Calculated properties

* H-occupied O vacancy in amorphous In-W oxide with In:W = 5:1, site-averaged, EF at the CBM, relative to ½O2 and ½H2: DFT (r2SCAN) (remark: a learned potential made the glass; not checked against measurements; single trapped electrons weren't searched, and may be lower in hybrids) defect formation energy, q = +1 3.27 eV
* CH3C(C)NH2 adsorbed on Co/Si-terminated CoSi2(110): rev-vdW-DF2 (remark: this method missed its lab check) E_f [CH4(g)/NH3(g)/H2(g) reference] 2.82 eV
* CH2CH2OH on ruthenium(0001) with a Me-amd precoverage of 3.1 per nm², 1.59 nm² cell, Me-amd: N,N'-dimethylacetamidinate: optB88-vdW//rev-vdW-DF2 (remark: the same calculation in rev-vdW-DF2 missed its lab check on clean surfaces) E_f [CH4(g)/H2O(g)/H2(g) reference] 2.28 eV
* H adatom on Al-terminated Al3Ta(110) at an Al precoverage of 17.2 nm⁻², periodic surface cell of 1.4 square nanometres: optB88-vdW//rev-vdW-DF2 (remark: the same calculation in rev-vdW-DF2 missed its lab check on clean surfaces) ΔEf (vs. H2(g)) 0.01 eV, shift in adsorption energy vs. the clean surface (positive if weaker) -0.04 eV
* adsorbed Al(CH2CHCH2)(N(CH3)2) on NiAl(100) with Al termination: RPBE//rev-vdW-DF2 (remark: the same calculation in rev-vdW-DF2 missed its lab check) formation energy relative to Al(s), CH4(g), NH3(g) and H2(g) 4.19 eV
* substitutional Zn on an Hf site near the amorphous HfO2/amorphous InGaZn4O7 interface, 1.9 Å from interface 2 into the amorphous HfO2 layer, 8 O neighbours, Fermi level at the valence-band maximum of amorphous InGaZn4O7, elemental references hcp Zn and hcp Hf: DFT (r2SCAN) (remark: one site in one model; not converged with the cell's size; not checked against measurements) formation energy (q = 0) 8.72 eV
* interstitial H near the HfO2/In-terminated InP(001) interface, 6.2 Å into the InP from interface 2, the lower cation-terminated (001) face of InP against HfO2, bonded to 1 P at charge +1, bonded to 1 In at charge -1, Fermi level at the VBM of InP, against H2 molecules: HISS (remark: one site in one model; not checked against measurements) formation energy (q = 0) 1.77 eV
* As vacancy near the Al2O3/In-terminated InAs(001) interface, 2.0 Å into the InAs from interface 1, the upper cation-terminated (001) face of InAs against Al2O3, at a site bonded to 4 In, Fermi level at the VBM of InAs, against grey As: hybrid DFT (HSE06) (remark: one site in one model; a nearby site is lower; a lower state of another sort isn't counted; includes a wider rearrangement of the stack; the defect moves or rebonds away from this site; not converged with the cell's size; not checked against measurements) formation energy (q = +1) 0.75 eV
* CF2* on Rh(100): rev-vdW-DF2 (remark: this method missed its lab check) E_f [HF(g)/CH4(g)/H2(g) reference] 1.66 eV
* Ga-on-Al substitution close to the Al2O3/Al0.25Ga0.75N(0001) heterointerface, 3.1 Å into the amorphous Al2O3 from interface 2, the N face, (000-1), of Al0.25Ga0.75N against Al2O3, at a site bonded to 4 O, Fermi level at the VBM of Al0.25Ga0.75N, against α-Ga and fcc Al: DFT (r2SCAN) (remark: one site in one model; not checked against measurements) formation energy (q = 0) 3.23 eV
* cyclo[C(CH3)(NCH3)N(CH3)Si] adsorbed on Ni(111): optB88-vdW//rev-vdW-DF2 (remark: the same calculation in rev-vdW-DF2 missed its lab check; a bond is so stretched that an adsorbate may be little more than its pieces; some starts fell apart, so it may be short-lived) E_form using CH4, NH3, SiH4 and H2 gases as references 2.74 eV
* O vacancy near the interface of orthorhombic HfO2(100) on amorphous Al2O3, 4.2 Å into the amorphous Al2O3 from interface 1, at a site bonded to 3 Al, Fermi level at the VBM of orthorhombic HfO2, against O2 molecules: HISS (remark: one site in one model; not converged with the cell's size; a lower structure may be missing; not checked against measurements) formation energy (q = +2) -1.77 eV
* CH3NH adsorbed on Al/Cu-terminated η2-CuAl (001) (b < c < a axis convention): r2SCAN+rVV10//rev-vdW-DF2 (remark: the same calculation in rev-vdW-DF2 missed its lab check) E_f [CH4(g)/NH3(g)/H2(g) reference] -0.18 eV
* Zr(CH3O) on Al-terminated D0₂₃-ZrAl3(110): r2SCAN+rVV10//rev-vdW-DF2 (remark: the same calculation in rev-vdW-DF2 missed its lab check) formation energy relative to Zr(s), CH4(g), H2O(g) and H2(g) -0.63 eV
* SiH2I adsorbed on Si-terminated Mo3Si(110) precovered with 14.8 F per nm², 1.35 nm² cell: optB88-vdW//rev-vdW-DF2 (remark: the same calculation in rev-vdW-DF2 missed its lab check on clean surfaces; the surface itself rearranges; the layer rearranges into a lower form than its reference; the layer has a lower arrangement that the search missed; may include a further rebuilding of the surface) E_f [SiH4(g)/HI(g)/H2(g) reference] -0.57 eV
* H_i near the Si3N4/GaN interface, both polar faces of GaN, 4.7 Å into the amorphous Si3N4 from interface 2, the N face, (000-1), of GaN against Si3N4, bonded to 1 N at charge +1, bonded to 1 Si at charge -1, Fermi level at the VBM of GaN, against H2 molecules: hybrid DFT (HSE06) (remark: one site in one model; not checked against measurements) formation energy (q = +1) -3.04 eV, formation energy (q = -1) 3.25 eV
* Al(CH3)2 adsorbed on Al/Rh-terminated RhAl(110) precovered with 5.9 Cl per nm², 1.01 nm² cell: rev-vdW-DF2 (remark: this method missed its lab check on clean surfaces) formation energy E_f with respect to solid aluminum and gaseous CH4 and H2 -0.20 eV, shift in adsorption energy vs. the clean surface (positive if weaker) -0.08 eV
* AlH(CH3) adsorbate on Al-terminated RuAl(100) bearing 13.0 F atoms nm⁻², periodic surface cell of 1.07 square nanometres: optB88-vdW//rev-vdW-DF2 (remark: the same calculation in rev-vdW-DF2 missed its lab check on clean surfaces; a bond is so stretched that an adsorbate may be little more than its pieces; the layer rearranges into a higher form than its reference, and a lower one may exist) energy of formation from Al(s) and CH4(g) -2.84 eV
* oxygen interstitial near the interface between orthorhombic Hf0.5Zr0.5O2(100) and amorphous Al2O3, 4.1 Å into the amorphous Al2O3 from interface 1, bonded to 3 Al at charge 0, bonded to 3 Al at charge -2, Fermi level at the VBM of orthorhombic Hf0.5Zr0.5O2, against O2 molecules: HISS (remark: one site in one model; not checked against measurements) formation energy (q = -2) 6.55 eV
* COOH adsorbed on Mo(321) precovered with 3.0 (CH3)3CN per nm², 1.67 nm² cell: RPBE//rev-vdW-DF2 (remark: the same calculation in rev-vdW-DF2 missed its lab check on clean surfaces; the layer rearranges into a lower form than its reference; the search may have missed a lower arrangement of the layer) E_f [H2O(g)/CH4(g)/H2(g) reference] 2.02 eV
* SiFCH3* on Pt(111): rev-vdW-DF2 (remark: this method missed its lab check) E_form using CH4, SiH4, HF and H2 gases as references -3.11 eV
* hydrogen interstitial (H_i) in amorphous In-Ge oxide with In:Ge = 5:1, mean over 10 sites with 2 In in the first shell, EF at the CBM, with respect to ½H2: hybrid DFT (HSE06) (remark: a learned potential made the glass; not checked against measurements) energy of formation at charge -1, taking only the hydride form for charge -1 1.46 eV
* TiF2 adsorbed on Al-terminated γ-TiAl(110) precovered with 17.5 Al per nm², periodic surface cell of 1.37 square nanometres: r2SCAN+rVV10//rev-vdW-DF2 (remark: the same calculation in rev-vdW-DF2 missed its lab check on clean surfaces; the slab's lower magnetic state isn't used) formation energy E_f with respect to solid titanium and gaseous HF and H2 -3.80 eV
* O_i in a-In-Ga-Zn-O (In:Ga:Zn = 2:3:1), site stable as a peroxide at charge 0, O coordinated by Ga (1.90 Å) and In (2.16 Å), its partner O by Ga (1.94 Å) and Zn (2.18 Å), with EF at the CBM and the chemical potential taken from ½O2: HISS (remark: a learned potential made the glass; not checked against measurements, and a related check on crystals missed; a single hole may be bound too weakly; one site in one model; includes a lasting rearrangement of the glass) defect formation energy, q = -1 -0.30 eV
* interstitial H near the interface of amorphous Al2O3 on monolayer MoS2, 2.4 Å into the amorphous Al2O3 from interface 1, bonded to 1 O at charge +1, bonded to 1 H at charge -1, Fermi level at the VBM of monolayer MoS2, against H2 molecules: r2SCAN+rVV10 (remark: one site in one model; its depth differs with its charge; not checked against measurements) formation energy (q = +1) -1.76 eV
* Al(CH2CHCH2)* on Al-terminated Ni2Al3(10-11): RPBE//rev-vdW-DF2 (remark: the same calculation in rev-vdW-DF2 missed its lab check) formation energy E_f with respect to solid aluminum and gaseous CH4 and H2 3.04 eV
* interstitial O near SiO2 on Si-strained Si0.5Ge0.5(001), 0.8 Å into the Si0.5Ge0.5 from interface 2, bonded to 2 Si at charge 0, bonded to 2 Si at charge -2, Fermi level at the VBM of Si0.5Ge0.5, against O2 molecules: DFT (r2SCAN) (remark: one site in one model; its rebonding leaves an atom further out short of a bond; its depth differs with its charge; not checked against measurements) formation energy (q = -1) -2.11 eV, formation energy (q = -2) -1.49 eV
* O_i near the SiO2/Al0.25Ga0.75N interface, both polar faces of Al0.25Ga0.75N, 0.5 Å into the amorphous SiO2 from interface 2, the N face, (000-1), of Al0.25Ga0.75N against SiO2, bonded to 2 Si at charge 0, bonded to 1 Ga + 1 Si at charge -2, Fermi level at the VBM of Al0.25Ga0.75N, against O2 molecules: hybrid DFT (HSE06) (remark: one site in one model; not converged with the cell's size; an unsure charge correction; its depth differs with its charge; not checked against measurements) formation energy (q = -2) 4.67 eV
* CCHCHCHC adsorbed on Al/Cu-terminated θ-CuAl2(101): optB88-vdW//rev-vdW-DF2 (remark: the same calculation in rev-vdW-DF2 missed its lab check) ΔEf [CH4(g)/H2(g) reference] 6.87 eV
* atomic Ni adsorbed on Ni-terminated δ-Ni2Si(100) (axes b < a < c) precovered with 15.3 Si per nm², periodic surface cell of 1.05 square nanometres: rev-vdW-DF2 (remark: this method missed its lab check on clean surfaces) formation energy, Ni(s) reference -0.46 eV, shift in adsorption energy vs. the clean surface (positive if weaker) -0.52 eV
* interstitial H near the Si2N2O/Si(001) interface, 5.6 Å into Si from interface 1, q=+1 bonding 2 Si, q=-1 bonding 1 Si, EF at VBM(Si), H2 molecule reservoir: hybrid DFT (HSE06) (remark: one site in one model; not checked against measurements) formation energy (q = +1) 0.80 eV, formation energy (q = 0) 1.75 eV
* H interstitial near the amorphous SiO2/monolayer MoS2 interface, 0.4 Å into the monolayer MoS2 from interface 1, bonded to 1 O at charge +1, bonded to 1 S at charge -1, Fermi level at the VBM of monolayer MoS2, against H2 molecules: r2SCAN+rVV10 (remark: one site in one model; its depth differs with its charge; not checked against measurements) formation energy (q = +1) 0.27 eV